DFT results

We ran r2SCAN+rVV10 on the etch step *Zr + *NH2 + HF(g) → *Zr-F + NH3(g) (HF turning NH2 into NH3; once the site has reacted with 2 HF) on clean ZrN(100) (lateral cell area of 1.36 nm²) and found that its length of the new Zr-F bond in the product is 1.94 Å.